DFT results

Calculations on an O atom (neighbours Zn at 2.09 Å (which has 5 O), Ga at 2.11 Å (5 O), In at 2.14 Å (5 O), In at 2.18 Å (5 O)) in amorphous InGaZnO4 (a-InGaZnO4) (defect-free, quenched sample 2, 1 eV broadening, energy scale calibrated to ZnO's measured peak) with r2SCAN with a full core hole (remark: such values missed their lab check; a learned potential made the glass) yield an E_peak (O K-edge XAS, peak 5 of 5) of 545.5 eV.
With r2SCAN with a full core hole, we obtain for an O atom (neighbours Ga at 1.88 Å (which has 4 O), Ga at 1.94 Å (5 O), In at 2.12 Å (5 O); 2.93 Å from the defect) at an O vacancy (charge 0; the missing O was bonded to 3 In and 1 Ga; nearest metals Ga at 1.6 Å, In at 1.9 Å, In at 2.4 Å, In at 2.5 Å and In at 3.7 Å) in amorphous In-Ga-O with In:Ga = 3:1 (1 eV broadening, energy scale calibrated to ZnO's measured peak) (remark: such values missed their lab check; a learned potential made the glass) an E_peak (O K-edge XAS, peak 5 of 5) of 544.5 eV.
With LAK with a full core hole on r2SCAN geometries, we obtain for an O atom (neighbours Ga at 1.92 Å (which has 5 O), Ga at 1.96 Å (3 O), Ga at 2.03 Å (5 O), Ga at 2.10 Å (5 O); 3.53 Å from the defect) at an O vacancy (charge 0; the missing O was bonded to 3 Ga; nearest metals Ga at 1.2 Å, Ga at 1.9 Å, Ga at 2.5 Å, Ga at 3.3 Å and Ga at 3.4 Å) in amorphous Ga2O3 (a-Ga2O3) (1 eV broadening, energy scale calibrated to ZnO's measured peak) (remark: such values missed their lab check; a learned potential made the glass; includes a lasting rearrangement of the glass) an E_peak (O K-edge XAS, peak 5 of 6) of 545.3 eV and an E_peak (O K-edge XAS, peak 6 of 6) of 547.1 eV.
Calculations on an O atom (neighbours Zn at 1.97 Å (which has 5 O), Zn at 1.98 Å (4 O), Zn at 2.02 Å (5 O), In at 2.21 Å (6 O)) in amorphous In-Zn-O with In:Zn = 1:3 (defect-free, quenched sample 1, 1 eV broadening, energy scale calibrated to ZnO's measured peak) with LAK with a full core hole on r2SCAN geometries (remark: such values missed their lab check; a learned potential made the glass) yield an E_peak (O K-edge XAS, peak 5 of 5) of 544.2 eV.
With r2SCAN with half a core hole, we obtain for an O atom (neighbours Ga at 1.84 Å (which has 4 O), Ga at 1.89 Å (4 O), In at 2.17 Å (5 O); 2.66 Å from the defect) at an O vacancy (charge 0; the missing O was bonded to 3 Ga; nearest metals Ga at 1.6 Å, Ga at 1.6 Å, Ga at 2.4 Å, Ga at 3.2 Å and Zn at 3.4 Å) in amorphous In-Ga-Zn oxide (In:Ga:Zn = 1:2:1) (1 eV broadening, energy scale calibrated to ZnO's measured peak) (remark: such values missed their lab check; a learned potential made the glass) an E_peak (O K-edge XAS, peak 5 of 5) of 545.7 eV.
Calculations on an O atom (neighbours Ga at 1.85 Å (which has 4 O), In at 2.16 Å (6 O), In at 2.16 Å (5 O); 2.09 Å from the defect) at an O vacancy (charge +2; the missing O was bonded to 2 In and 1 Ga; nearest metals In at 2.1 Å, In at 2.2 Å, Ga at 2.2 Å, In at 3.2 Å and In at 3.9 Å) in amorphous In-Ga-Zn oxide (In:Ga:Zn = 4:1:1) (1 eV broadening, energy scale calibrated to ZnO's measured peak) with LAK with a full core hole on r2SCAN geometries (remark: such values missed their lab check; a learned potential made the glass) yield an E_peak (O K-edge XAS, peak 5 of 5) of 545.4 eV.
With LAK with a full core hole on r2SCAN geometries, we obtain for an O atom (neighbours Ga at 1.80 Å (which has 4 O), Ga at 1.83 Å (4 O), Ga at 2.34 Å (5 O); 2.99 Å from the defect) at an O vacancy (charge +2; the missing O was bonded to 1 Ga and 2 Zn; nearest metals Zn at 2.4 Å, Zn at 2.6 Å, Ga at 2.8 Å, Ga at 3.4 Å and Ga at 3.4 Å) in amorphous In-Ga-Zn oxide (In:Ga:Zn = 1:3:2) (1 eV broadening, energy scale calibrated to ZnO's measured peak) (remark: such values missed their lab check; a learned potential made the glass) an E_peak (O K-edge XAS, peak 5 of 5) of 546.7 eV.
Calculations on an O atom (neighbours Ga at 1.85 Å (which has 5 O), In at 2.01 Å (5 O), In at 2.25 Å (6 O)) in amorphous In-Ga-O with In:Ga = 1:1 (defect-free, quenched sample 1, 1 eV broadening, energy scale calibrated to ZnO's measured peak) with r2SCAN with a full core hole (remark: such values missed their lab check; a learned potential made the glass) yield an E_peak (O K-edge XAS, peak 5 of 5) of 546.8 eV.
Calculations on an O atom (neighbours Zn at 1.89 Å (which has 4 O), In at 2.04 Å (5 O), In at 2.05 Å (5 O)) in amorphous multicomponent oxide with In, Ga and Zn cations in a mole ratio of 4:2:3 (defect-free, quenched sample 3, 1 eV broadening, energy scale calibrated to ZnO's measured peak) with r2SCAN with half a core hole (remark: such values missed their lab check; a learned potential made the glass) yield an E_peak (O K-edge XAS, peak 5 of 6) of 543.9 eV and an E_peak (O K-edge XAS, peak 6 of 6) of 546.9 eV.
With r2SCAN with half a core hole, we obtain for an O atom (neighbours Zn at 1.97 Å (which has 4 O), Zn at 2.08 Å (4 O), In at 2.11 Å (5 O)) in amorphous multicomponent oxide with In, Ga and Zn cations in a mole ratio of 1:3:6 (defect-free, quenched sample 3, 1 eV broadening, energy scale calibrated to ZnO's measured peak) (remark: such values missed their lab check; a learned potential made the glass) an E_peak (O K-edge XAS, peak 5 of 5) of 542.1 eV.
With r2SCAN with half a core hole, we obtain for an O atom (of a hydroxyl; neighbours Zn at 2.01 Å (which has 4 O), In at 2.22 Å (6 O), In at 2.37 Å (7 O); H at 0.967 Å; 0.97 Å from the defect) at interstitial H (charge +1; as a hydroxyl; nearest metals Zn at 2.3 Å, In at 2.6 Å, In at 2.7 Å, In at 2.9 Å and In at 2.9 Å) in amorphous multicomponent oxide with In, Ga and Zn cations in a mole ratio of 2:1:1 (1 eV broadening, energy scale calibrated to ZnO's measured peak) (remark: such values missed their lab check; a learned potential made the glass) an E_peak (O K-edge XAS, peak 5 of 5) of 545.8 eV.
Calculations on an O atom (neighbours In at 2.08 Å (which has 5 O), In at 2.11 Å (5 O), In at 2.19 Å (6 O)) in amorphous In2O3 (a-In2O3) (defect-free, quenched sample 2, 1 eV broadening, energy scale calibrated to ZnO's measured peak) with r2SCAN with a full core hole (remark: such values missed their lab check; a learned potential made the glass) yield an E_peak (O K-edge XAS, peak 5 of 5) of 547.0 eV.
Calculations on an O atom (neighbours Ga at 1.85 Å (which has 4 O), In at 2.09 Å (6 O), In at 2.11 Å (6 O)) in amorphous multicomponent oxide with In, Ga and Zn cations in a mole ratio of 2:2:1 (defect-free, quenched sample 4, 1 eV broadening, energy scale calibrated to ZnO's measured peak) with r2SCAN with half a core hole (remark: such values missed their lab check; a learned potential made the glass) yield an E_peak (O K-edge XAS, peak 5 of 5) of 545.7 eV.
With LAK with a full core hole on r2SCAN geometries, we obtain for an O atom (neighbours Zn at 1.93 Å (which has 4 O), In at 2.09 Å (5 O), In at 2.14 Å (6 O); 2.01 Å from the defect) at an O vacancy (charge +2; the missing O was bonded to 2 In and 2 Zn; nearest metals Zn at 1.8 Å, In at 2.3 Å, Zn at 2.9 Å, In at 2.9 Å and Zn at 3.2 Å) in amorphous multicomponent oxide with In, Ga and Zn cations in a mole ratio of 2:1:2 (1 eV broadening, energy scale calibrated to ZnO's measured peak) (remark: such values missed their lab check; a learned potential made the glass) an E_peak (O K-edge XAS, peak 5 of 6) of 542.9 eV and an E_peak (O K-edge XAS, peak 6 of 6) of 546.9 eV.
With LAK with a full core hole on r2SCAN geometries, we obtain for an O atom (neighbours Zn at 1.98 Å (which has 4 O), Zn at 2.00 Å (4 O), Zn at 2.06 Å (4 O), In at 2.17 Å (5 O); 2.73 Å from the defect) at an O vacancy (charge 0; the missing O was bonded to 3 In; nearest metals In at 1.8 Å, In at 1.9 Å, In at 2.7 Å, Zn at 3.0 Å and Zn at 3.3 Å) in amorphous In-Zn-O with In:Zn = 1:1 (1 eV broadening, energy scale calibrated to ZnO's measured peak) (remark: such values missed their lab check; a learned potential made the glass) an E_peak (O K-edge XAS, peak 5 of 5) of 547.0 eV.